{"formula": "ZnIn2SnP4", "sg": "I-42m", "xc": "r2SCAN+rVV10", "incompressibility [GPa]": 73}
{"formula": "sulvanite Cu3NbS4", "sg": "P-43m", "xc": "r²SCAN", "enthalpy of formation [eV atom⁻¹]": -0.7}
{"formula": "MnCu5", "sg": "C2/m", "xc": "r²SCAN", "energy of the FM state above the lowest magnetic order (collinear or noncollinear) [meV per magnetic atom]": 0.0}
{"formula": "triclinic mercuric tellurite", "sg": "P-1, #2", "xc": "r²SCAN", "enthalpy of formation [eV atom⁻¹]": -0.8, "experiment": "HgTeO3 (phase not stated): formation enthalpy = -441.62 kJ/mol"}
{"formula": "monoclinic Zn2Hg2TeSe3", "sg": "C2, #5", "xc": "G0W0 with spin-orbit coupling", "calculated band gap [eV]": 0.7}
{"formula": "D019 PtCo3", "xc": "r²SCAN", "magnetic moment per atom [Bohr magnetons per atom]": 1.5}
{"formula": "Dy2IrGa3", "sg": "P63/mmc", "xc": "PBEsol+DMFT at 600 K with a fixed double counting", "remark": "4f levels left out", "proportion of states on the magnetic ions at the poorer edge of the DMFT band gap, defined as 0 if the gap is absent or set by a broad band [%]": 0.00}
{"formula": "orthorhombic barium chloride iodide(103) surface", "sg": "Pnma, #62", "xc": "r2SCAN+rVV10", "remark": "perhaps lowered by a distortion", "E_surf [J/m^2]": 0.3}
{"formula": "rhombohedral AlGeS", "sg": "R-3m, #166", "xc": "HSE06", "calculated band gap [eV]": 0.9}
{"formula": "tetragonal AlNi6Ge", "sg": "P4/mmm, #123", "xc": "r²SCAN", "maximum atomic magnetic moment μ_max [μB]": 0.33, "magnetization [T]": 0.17, "magnitude of the spin polarization at the Fermi level [%]": 73, "E(lowest non-FM order) − E(FM) [meV per magnetic atom]": 12}
{"formula": "α-gallium orthophosphate", "xc": "r²SCAN", "crystallographic density Dx [g cm⁻³]": 3.55, "E_compound − E_competing phases [meV atom⁻¹]": -60, "E_coh per atom [eV atom⁻¹]": 5.24, "experiment": "density = 3570 kg/m³"}
{"formula": "tetragonal Cd3Sm4", "sg": "I4/mmm, #139", "xc": "r²SCAN", "volume [A^3/atom]": 28}
{"formula": "tetragonal Ga3K", "sg": "I-4m2, #119", "case": "start: r²SCAN", "xc": "GW (G0W0 from r2SCAN)", "calculated band gap [eV]": 0.6}
{"formula": "okayamalite (Ca2SiB2O7)", "xc": "r²SCAN", "magnetic moment per atom [Bohr magnetons per atom]": 0.0}
{"formula": "cubic Ti2MgO4", "case": "spin-unpolarized", "xc": "r²SCAN", "calculated band gap [eV]": 0.0}
{"formula": "CaNb3O8", "sg": "Cm", "xc": "r²SCAN", "crystallographic density Dx [g cm⁻³]": 4.30, "E_compound − E_competing phases [meV atom⁻¹]": 97, "E_coh per atom [eV atom⁻¹]": 6.62, "density of states at the Fermi level [per eV per atom]": 0.09}